Simulation summary

| crystal | space group | theory | result |
|---|---|---|---|
| AgRhMg5 | P4/mmm, #123 | r²SCAN | electrons per atom (filled shells, Rh 4d) 9.1; band centre from the Fermi level (filled shells, Rh 4d) -2.14 eV; electrons per atom (filled shells, Ag 4d) 9.9; band centre from the Fermi level (filled shells, Ag 4d) -5.35 eV |
| Pt4Sr3Ge4 | Immm, #71 | r²SCAN | electrons per atom (filled shells, Pt 5d) 9.2; band centre from the Fermi level (filled shells, Pt 5d) -3.49 eV; electrons per atom (filled shells, Ge 4s) 1.5; band centre from the Fermi level (filled shells, Ge 4s) -8.94 eV; electrons per atom (filled shells, Ge 4p) 3.1; band centre from the Fermi level (filled shells, Ge 4p) -3.27 eV |
| PuInMgCl6 | P-31c, #163 | r2SCAN+U | electrons per atom (filled shells, Cl 3p) 5.5; band centre from the valence band top (filled shells, Cl 3p) -2.84 eV |
| SnAu4Ba | Cmcm, #63 | r²SCAN | electrons per atom (filled shells, Ba 5p) 6.0; band centre from the Fermi level (filled shells, Ba 5p) -13.96 eV; electrons per atom (filled shells, Au 5d) 9.8; band centre from the Fermi level (filled shells, Au 5d) -4.34 eV; electrons per atom (filled shells, Sn 5s) 1.6; band centre from the Fermi level (filled shells, Sn 5s) -7.87 eV |
| SnZnCa | P6_3mc, #186 | r²SCAN | electrons per atom (filled shells, Zn 3d) 10; band centre from the Fermi level (filled shells, Zn 3d) -7.95 eV; electrons per atom (filled shells, Sn 5s) 1.7; band centre from the Fermi level (filled shells, Sn 5s) -7.94 eV; electrons per atom (filled shells, Sn 5p) 4.2; band centre from the Fermi level (filled shells, Sn 5p) -2.61 eV |
| Ga3PdMg4 | Pmm2, #25 | r²SCAN | electrons per atom (filled shells, Pd 4d) 9.5; band centre from the Fermi level (filled shells, Pd 4d) -3.35 eV; electrons per atom (filled shells, Ga 4s) 1.4; band centre from the Fermi level (filled shells, Ga 4s) -6.36 eV; electrons per atom (filled shells, Ga 4p) 2.9; band centre from the Fermi level (filled shells, Ga 4p) -3.06 eV |
| Al2Ag12Mg5 | C2/m, #12 | r²SCAN | electrons per atom (filled shells, Ag 4d) 9.9; band centre from the Fermi level (filled shells, Ag 4d) -5.20 eV; electrons per atom (filled shells, Al 3p) 2.9; band centre from the Fermi level (filled shells, Al 3p) -3.24 eV |
| Al4Co4La3 | I-43m, #217 | r²SCAN | electrons per atom (filled shells, La 5d) 2.4; band centre from the Fermi level (filled shells, La 5d) -2.12 eV; electrons per atom (filled shells, La 4f) 0.2; band centre from the Fermi level (filled shells, La 4f) -1.20 eV; electrons per atom (filled shells, Co 3d) 7.9; band centre from the Fermi level (filled shells, Co 3d) -1.80 eV |
| SrBiSb | Cmcm | r2SCAN+rVV10 | electrons per atom (filled shells, Sb 5p) 3.9; band centre from the Fermi level (filled shells, Sb 5p) -2.76 eV |
| copper cobaltite | Cm, #8 | r2SCAN+U | electrons per atom (filled shells, Cu 3d) 9.1; band centre from the valence band top (filled shells, Cu 3d) -4.31 eV; electrons per atom (filled shells, Co 3d) 7.1; band centre from the valence band top (filled shells, Co 3d) -2.42 eV; electrons per atom (filled shells, O 2p) 5.0; band centre from the valence band top (filled shells, O 2p) -3.82 eV |
| TaTl3SeS3 | R3m, #160 | r2SCAN+rVV10 | electrons per atom (filled shells, S 3p) 4.5; band centre from the valence band top (filled shells, S 3p) -1.95 eV |
| Zr5Ni2Pt | I4/mcm | r²SCAN | electrons per atom (filled shells, Zr 4d) 3.1; band centre from the Fermi level (filled shells, Zr 4d) -1.91 eV; electrons per atom (filled shells, Ni 3d) 8.8; band centre from the Fermi level (filled shells, Ni 3d) -2.36 eV; electrons per atom (filled shells, Pt 5d) 8.8; band centre from the Fermi level (filled shells, Pt 5d) -4.31 eV |